amorphous InGaZnO4 containing an O_i defect (peroxide site, distances for charge 0: r(Ga–O_a) = 1.95, 2.16 Å, r(Zn–O_b) = 1.99 Å, r(Ga–O_b) = 2.03 Å) was studied in r2SCAN (remark: a learned potential made the glass; not checked against measurements, and a related check on crystals missed; the RPA puts such levels lower in energy; one site in one model; includes a lasting rearrangement of the glass), where its (0/−2) charge transition level below the CBM equals 0.42 eV.